{"formula": "hydroxyl-covered monoclinic HfO2(001) with a bridging OH density of 7.6 × 10¹⁴ cm⁻²", "case": "surface Hf atom (bonded to 6 O, and to F of the adsorbate; 1.1 Å below the adsorbate-free surface's top heavy atom) beside reacted hexafluorobutadiene (turned into C4HF6 (with H from the slab, on Hf and O)), adsorption density 0.95 nm⁻²", "xc": "r2SCAN ΔSCF on r2SCAN+rVV10 geometries", "remark": "its lab check passed, but had no case like this; other products may be lower; less sure for a transition metal in a compound", "hafnium 4f7/2 core-electron binding energy shift (ΔCEBE) from the same level in the substrate [eV]": -0.19, "initial-state contribution to the Hf 4f7/2 core-level shift relative to the substrate peak [eV]": -0.36, "core-hole screening contribution to the Hf 4f7/2 BE shift relative to the substrate signal [eV]": 0.17}
{"formula": "(101)-oriented α-cristobalite SiO2 with a single-silanol surface concentration of 4.9 × 10¹⁴ cm⁻²", "case": "C atom (in C12H34N4Zr; bonded to 3 H and N; C-N 1.46 Å; one of 3 alike) of reacted Zr(NEtMe)4 (turned into C12H34N4Zr (with H2 from the slab, on O)), adsorption density 0.61 nm⁻²", "xc": "HSE06 ΔSCF on r2SCAN+rVV10 geometries", "remark": "not checked against measurements; other products may be lower", "carbon 1s core-level binding-energy shift relative to gas-phase TEMAZ C bonded to 3 H and N, averaged over 4 atoms [eV]": 0.30}